ZnSiN2 (R3m), +1.5% biaxial strain in the (0001) plane, other dimensions held / SevenNet-l3i5+D3(BJ) (machine-learned potential) / energy difference ΔE with respect to the unstrained lattice: 6.788 meV per atom / mean biaxial stress (tension positive): 6.730 GPa
ordered Sc₀.₅Al₀.₅N (P3m1), +2.4% biaxial strain in (0001), no Poisson relaxation / PBEsol / energy difference ΔE with respect to the unstrained lattice: 16.19 meV per atom / mean biaxial stress (tension positive): 8.599 GPa
wurtzite ZnO (P63mc), -0.5% biaxial strain in the (0001) plane / PW91 / energy difference ΔE with respect to the unstrained lattice: 0.532 meV per atom / mean biaxial stress (tension positive): -1.091 GPa
Li₃In₂ (R3̄m), strained +1.5% in shear between [11̄00] and [0001] / PET-OMAD-S (machine-learned potential) / energy difference ΔE with respect to the unstrained lattice: 0.250 meV per atom / shear stress: 0.295 GPa
CuAu-ordered GaP₀.₅As₀.₅ (P4̄m2), +2.25% biaxial strain in (001), no Poisson relaxation / PET-MAD-S 1.6+D3(BJ) (machine-learned potential) / energy difference ΔE with respect to the unstrained lattice: 10.44 meV per atom / mean biaxial stress (tension positive): 3.351 GPa
KLaS₂ (R3̄m), +1.5% (0001) biaxial strain / PBEsol+D3(BJ) / energy difference ΔE with respect to the unstrained lattice: 3.148 meV per atom / mean biaxial stress (tension positive): 1.352 GPa
BN (F4̄3m), -4.5% biaxial strain in (001), no Poisson relaxation / PBE / energy difference ΔE with respect to the unstrained lattice: 78.37 meV per atom / mean biaxial stress (tension positive): -50.84 GPa
B1 CaS, +2.4% (001) biaxial strain / MACE-MPA-0 (machine-learned potential) / energy difference ΔE with respect to the unstrained lattice: 10.55 meV per atom / mean biaxial stress (tension positive): 2.838 GPa
Ca₂ZnN₂ (I4/mmm), +1.6% biaxial strain in (001), no Poisson relaxation / PBE / energy difference ΔE with respect to the unstrained lattice: 3.831 meV per atom / mean biaxial stress (tension positive): 2.561 GPa / harmonic mean of the directional hole effective masses: 0.766 m₀
stishovite (SiO₂), -3.6% axial strain along [110] at fixed cross-section / BKS (force field) / energy difference ΔE with respect to the unstrained lattice: 25.10 meV per atom / uniaxial stress (tension positive): -30.96 GPa
B2 RuAl, -1% (001) biaxial strain / PET-OMAD-S (machine-learned potential) / energy difference ΔE with respect to the unstrained lattice: 2.314 meV per atom / mean biaxial stress (tension positive): -2.890 GPa
hexagonal La₂O₃, -3.6% axial strain along [0001] at fixed cross-section / PBEsol / energy difference ΔE with respect to the unstrained lattice: 9.045 meV per atom / uniaxial stress (tension positive): -5.033 GPa
C (Fd-3m), -0.8% biaxial strain in the (001) plane / PET-OMAD-S (machine-learned potential) / energy difference ΔE with respect to the unstrained lattice: 2.490 meV per atom / mean biaxial stress (tension positive): -8.882 GPa
layered LiCoO₂, -3% biaxial strain in (101̄0), no Poisson relaxation / PET-OMAD-S+D3(BJ) (machine-learned potential) / energy difference ΔE with respect to the unstrained lattice: 18.72 meV per atom / mean biaxial stress (tension positive): -13.63 GPa
ZnTe (F4̄3m), -1.5% (001) biaxial strain / PBE / energy difference ΔE with respect to the unstrained lattice: 2.747 meV per atom / mean biaxial stress (tension positive): -0.949 GPa
hexagonal diamond Si (P6₃/mmc), strained +2.25% in shear between [11̄00] and [112̄0] / PBEsol / energy difference ΔE with respect to the unstrained lattice: 2.077 meV per atom / shear stress: 1.481 GPa